## aniline adsorbed on hydroxylated bixbyite Y2O3(111), with 3.1 bridging OH per nm², coverage 0.52 per nm², intact
HSE06-D3//r²SCAN+rVV10 results
remark: not checked against measurements; a bond of the surface opens
adsorption energy (negative if bound): -1.67 eV

## Cl-terminated Si(100)-(2×1), one Cl per surface dimer atom, reaction Cl* + SiHCl3 → H* + SiCl4, 1.18 nm² surface unit cell, gas-phase pressure of 10 Pa
transition-state theory on rev-vdW-DF2//r²SCAN+rVV10 results
remark: this method missed its lab check on sticking probabilities
log10 of the net rate per site in s⁻¹, ignoring competing reactions (150 °C): -20.1
log10 of the net rate per site in s⁻¹, ignoring competing reactions (250 °C): -16.3
log10 of the net rate per site in s⁻¹, ignoring competing reactions (350 °C): -13.7
log10 of the net rate per site in s⁻¹, ignoring competing reactions (450 °C): -11.8

## antimony–hafnium neutral-atom pair in isolation, lowest of the calculated electronic states
scalar-relativistic r²SCAN results
highest occupied orbital energy (0.4 Å apart): -4.42 eV
highest occupied orbital energy (0.45 Å apart): -4.74 eV
highest occupied orbital energy (0.5 Å apart): -4.67 eV
highest occupied orbital energy (0.6 Å apart): -4.78 eV
highest occupied orbital energy (0.7 Å apart): -4.67 eV
highest occupied orbital energy (0.8 Å apart): -4.62 eV

## bare RuAl(110), F atom (bonded to 2 Al of the surface) of reacted SF6 (split into F3S (on Ru), 2 × F (on Al and Ru) and F (on Al)), coverage 1.00 per nm²
r²SCAN on r²SCAN+rVV10 geometries results
remark: other products may be lower
Bader charge of F (ground state): -0.90 e
Bader charge of F (with the core hole, counting its charge): -0.15 e
adsorbate's gain of Bader electrons with the core hole (which overstates the charge transfer): 0.32

## ScBr3 in R-3
RPBE//rev-vdW-DF2 results
remark: not checked against measurements; has imaginary modes
harmonic free energy of formation at 200 °C (from solid Sc and Br2 gas at 1 bar): -1.413 eV/atom
harmonic free energy of formation at 300 °C (from solid Sc and Br2 gas at 1 bar): -1.355 eV/atom
harmonic free energy of formation at 400 °C (from solid Sc and Br2 gas at 1 bar): -1.297 eV/atom

## gallium–tin neutral-atom pair in isolation, lowest electronic state found, relative to the separated-atom limit
scalar-relativistic LDA results
remark: not checked against measurements
interaction energy (0.7 Å apart): 723.9 eV
interaction energy (0.8 Å apart): 445.2 eV
interaction energy (0.9 Å apart): 275.2 eV
interaction energy (1 Å apart): 168.9 eV
interaction energy (1.1 Å apart): 104.3 eV
interaction energy (1.2 Å apart): 65.22 eV

## gaseous AlF2(NH2), name: amidodifluoroaluminium
ωB97M-V//ωB97X-D3(BJ) results
N 2p share of the orbital emptied by vertical ionization: 92 %
Al 3p share of the orbital emptied by vertical ionization: 5 %
root-mean-square radius of the orbital emptied by vertical ionization: 1.1 Å

## Cl_O in amorphous Ga-Zn oxide (Ga:Zn = 2:1), O site, d(Ga–O) = 1.84, 1.88 Å and d(Zn–O) = 1.96 Å in the defect-free cell
HSE06 (relaxed in HSE06) results
remark: a learned potential made the glass; not checked against measurements; one site in one model
reaction energy of filling the O vacancy (negative if favourable) (from ½Cl2, charge 0 when empty and +1 when filled, Fermi level at the conduction band minimum): -1.41 eV
reaction energy of filling the O vacancy (negative if favourable) (from ½Cl2, charge +2 when empty and +1 when filled, Fermi level at the conduction band minimum): -2.66 eV

## a single Cu adatom on Rh(111) under 1.5% of biaxial compression
DFT (PBEsol) results
distance to the nearest Rh atom (at the easiest hop's saddle): 2.40 Å
height above the clean surface's outermost atom (at the easiest hop's saddle): 1.96 Å
Bader charge (at the easiest hop's saddle): 0.19 e
magnitude of its Hirshfeld spin moment (at the easiest hop's saddle): 0.00 μB

## gaseous Mo(cod)(CO), name: carbonyl(1,5-cyclooctadiene)molybdenum
ωB97M-V//ωB97X-D3(BJ) results
ground-state spin multiplicity: 1

## gas-phase abstraction Ir(EtCp)(cod) + CH3 → Ir(cyclo[C(CHCH3)CHCHCHCH])(cod) + CH4, cod: 1,5-cyclooctadiene
ωB97X-D3(BJ) results
C-H distance (reacting bond in the first reactant): 1.10 Å
C-H Mayer bond order (reacting bond in the first reactant): 0.93
Hirshfeld charge on the Ir in the first reactant: 0.19 e
Hirshfeld charge on the C at the reaction site in the first reactant: -0.07 e

## gaseous GeMe2Br, name: bromodimethylgermanium
binary-encounter-Bethe (BEB) theory on Hartree-Fock orbitals with an ωB97M-V threshold results
remark: not checked against measurements
peak total electron-impact ionization cross section: 13.4 Å²
electron energy at the peak of the ionization cross section: 64 eV

## SiF2(a) → SiF(a) + F(a) on the Si-terminated (112) face of the tetragonal polymorph of MoSi2
harmonic transition-state theory on r²SCAN+rVV10//rev-vdW-DF2 results
remark: the same calculation in rev-vdW-DF2 missed its lab check on barriers; the surface itself rearranges
log10 of the forward rate constant in s⁻¹ (200 °C): 5.6
log10 of the forward rate constant in s⁻¹ (300 °C): 6.7
log10 of the forward rate constant in s⁻¹ (400 °C): 7.6
log10 of the backward rate constant in s⁻¹ (300 °C, per site at unit coverages): 5.3
log10 of the reaction probability per collision from the gas (300 °C): 0.0

## gaseous Rh(CO)(NO), name: carbonyl(nitrosyl)rhodium
CCSD(T)//ωB97X-D3(BJ) results
remark: not checked against measurements; a large triples correction; spin-contaminated
adiabatic ionization energy: 8.68 eV

## prereaction complex for gas-phase formation of RhH(CH3)Cl(PF3)2 from RhCl(PF3)2 and CH4 by oxidative addition (OA), spin-zero state
ωB97X-D3(BJ) results
entropy at 298 K and 1 bar relative to the separated reactants: -136.8 J/(mol K)
Rh-H distance (additional bond between the two reactants): 2.10 Å
Rh-H Mayer bond order (additional bond between the two reactants): 0.13
total Hirshfeld charge on the first reactant's atoms: -0.10 e

## vacuum-separated ZrO2 (011) slab containing 8 cation planes and constructed from the non-centrosymmetric orthorhombic structure (space group Pca2_1), polar axis [001], HF-covered surfaces (1 HF/38 Å² each)
r²SCAN+rVV10 results
remark: not checked against measurements; it may have no barrier to the lower form; only metastable
mean bond length of F bound to 1 cation (at the polarization's positive face): 1.93 Å
mean Bader charge of F bound to 1 cation (at the polarization's positive face): -0.71 e
mean bond length of O bound to 3 cations (at the polarization's positive face): 2.12 Å
mean Bader charge of O bound to 3 cations (at the polarization's positive face): -1.31 e
mean bond length of OH bound to 2 cations (at the polarization's positive face): 2.23 Å
mean Bader charge of OH bound to 2 cations (at the polarization's positive face): -0.72 e

## the gas-phase dissociation n-C3F7OCF=CF2⁻ → n-C3F7 + CF2CFO⁻, parent molecule: perfluoro(propyl vinyl ether)
ωB97M-V//ωB97X-D3(BJ) results
remark: not checked against measurements
dissociation energy at 0 K: 0.57 eV

## unsupported (010) thin film of β-phase (C2/m) Ga2O3 with a thickness of 10 cation layers, both surfaces with 2 × (2 F in place of one O) per 69 Å² cell each, indexed to a 12.2 Å × 3.0 Å × 5.8 Å cell
r²SCAN+rVV10 results
remark: not checked against measurements
mean cation Bader charge in cation layer 7 (counted from the face with the higher vacuum level): 1.96 e
mean cation Bader charge in cation layer 8 (counted from the face with the higher vacuum level): 1.95 e
mean cation Bader charge in cation layer 9 (counted from the face with the higher vacuum level): 1.96 e
mean cation Bader charge in cation layer 10 (counted from the face with the higher vacuum level): 1.96 e

## individual Ir adatom on a one-atom-thick Pt overlayer lattice-matched to its Ir(111) substrate
r²SCAN+rVV10 results
remark: not checked against measurements; functionals disagree on its spin; the added element's arrangement is assumed
hopping diffusion barrier in the easiest direction: 0.187 eV

## amorphous InGaZnO4 with 6.9 OH groups/nm², surface Ga atom (bonded to 4 O, and to S of the adsorbate; 2.4 Å below the adsorbate-free surface's top heavy atom) beside intact adsorbed EtSH, 0.86 nm⁻² coverage
r²SCAN on r²SCAN+rVV10 geometries results
remark: one small patch, and a learned potential made the glass; the surface is metastable, as it has a lower form
Bader charge of Ga (ground state): 1.87 e
Bader charge of Ga (with the core hole, counting its charge): 2.21 e

## Co in P63/mmc, free-standing 1.05 nm diameter [0001] nanowire, 33-atom repeat unit
DFT (PBEsol) results
remark: not checked against measurements
excess energy over the bulk crystal (0 K): 0.748 eV/atom
excess energy per nominal surface area (0 K): 3.03 J/m²

## wurtzite Ga0.75Sc0.25N doped with 2.08% Lu on the cation sites, cell and ions relaxed to zero stress, single Ga35Sc12LuN48 SQS cell
r²SCAN+rVV10 results
density: 5.475 g/cm³
effective polar phonon frequency (perpendicular to c): 541 cm-1
effective polar phonon frequency (along c): 475 cm-1

## a-Si3N4 with an areal density of 4.3 per nm² for NH2 and 4.3 per nm² for NH, reaction Ru(dmbd)(CO)3 → Ru(dmbd)(CO)2* + CO (Ru(dmbd)(CO)3 = tricarbonyl(2,3-dimethylbutadiene)ruthenium) at a full inhibitor layer of acetylacetone (enol) (bound by Hacac + NH2* → C5H7O2* + NH3; 3.4 per nm²), less one molecule per cell,, 1.16 nm² surface unit cell, gas-phase pressure of 10 Pa
transition-state theory on r²SCAN+rVV10 results
remark: not checked against measurements; a higher saddle may lie on the way; a spectator ligand has slipped on or left its metal; from a constrained structure, not a true saddle; its edge-sharing tetrahedra may be unusually reactive; one patch of a glass that a learned potential made; the constraint may raise the top; the slab has a lower form; the true top may be higher; with estimated vibrations
log10 of the prefactor of the reaction from the adsorbed state in s⁻¹ (250 °C): 14.2
log10 of the rate constant of the reaction from the adsorbed state in s⁻¹ (250 °C): -21.5

## the aqueous cleavage of the B-O bond of [B(OH)3-OSiH3]⁻ (a cluster model of borosilicate glass) by HF with H3O⁺, 3 further explicit waters, etchant at 1 mol/L, its parts already together, dissociative path
PBE0-D3(BJ)/SMD//B3LYP-D4 results
remark: this method missed its lab check
Gibbs energy of the reactant complex relative to the separated reactants (25 °C): -37.3 kJ/mol
Gibbs energy of the first transition state relative to the separated reactants (B-O breaks, 25 °C): -12.5 kJ/mol
Gibbs energy of the intermediate relative to the separated reactants (with the bond broken and nothing in its place, 25 °C): -53.5 kJ/mol
Gibbs energy of the second transition state relative to the separated reactants (B-F forms and H transfer, 25 °C): -16.4 kJ/mol
Gibbs energy of the product complex relative to the separated reactants (25 °C): -48.0 kJ/mol